Formula & System & Functional & Remark & Mean segregation energy E$_{seg}$ per solute atom referenced to the lowest-energy site in bulk RuAl (negative = favorable) [eV] \\
\hline
C at the Σ75 (3 $\bar{4}$ 0)/(2 $\bar{1}$1 10) 52.2° asymmetric GB in CsCl-type RuAl & lowest-energy configuration found, 1.5 solute atoms/nm² & RPBE & not checked against measurements & -1.39 \\